First-principles data

[r2SCAN meta-GGA] BaZnIn₃ (#107): NN Zn–In separation = 2.69 angstrom, NN Ba–In separation = 3.63 angstrom
[r²SCAN+U] NiRuSbO6 (P-31c): NN Ru–O separation = 1.95 angstrom, NN Sb–O separation = 1.99 angstrom, NN Ni–O separation = 2.12 angstrom
[r2SCAN meta-GGA] Ta₃Mn₄Ga (#123): NN Ta–Mn separation = 2.63 angstrom, NN Mn–Ga separation = 2.64 angstrom
[r2SCAN meta-GGA] Ca2NbO3N (Cmc21): NN Nb–N separation = 1.85 angstrom, NN Nb–O separation = 1.99 angstrom, NN Ca–O separation = 2.25 angstrom
[r2SCAN meta-GGA] LaCuSbO (#129): NN La–O separation = 2.38 angstrom, NN Cu–Sb separation = 2.61 angstrom
[r2SCAN meta-GGA] Ti₄V₂In₅ (#10): minimum V–V interatomic distance = 1.99 angstrom, NN Ti–V separation = 2.64 angstrom, NN V–In separation = 2.92 angstrom, minimum In–In interatomic distance = 2.93 angstrom
[r2SCAN meta-GGA] TiVMoIr (#216): NN Ti–Ir separation = 2.66 angstrom, NN Ti–Mo separation = 2.66 angstrom, NN V–Mo separation = 2.66 angstrom
[r2SCAN meta-GGA] Ni₈Rh₂Zn (#12): minimum Ni–Ni interatomic distance = 2.44 angstrom, NN Ni–Rh separation = 2.48 angstrom, NN Ni–Zn separation = 2.50 angstrom
[r2SCAN meta-GGA] Zr6Zn23Si (Fm-3m): minimum Zn–Zn interatomic distance = 2.50 angstrom, NN Zr–Si separation = 2.60 angstrom
[r2SCAN meta-GGA] SrCa2YS4 (P2/m): NN Ca–S separation = 2.81 angstrom, NN Y–S separation = 2.81 angstrom, NN Sr–S separation = 2.91 angstrom
[r2SCAN meta-GGA] La₂OsAgC (#123): NN Os–C separation = 1.95 angstrom, NN La–C separation = 2.68 angstrom, NN La–Ag separation = 3.32 angstrom
[r2SCAN meta-GGA] SrMgPd2Ga (I-4m2): NN Mg–Pd separation = 2.61 angstrom, NN Pd–Ga separation = 2.61 angstrom, NN Sr–Pd separation = 3.32 angstrom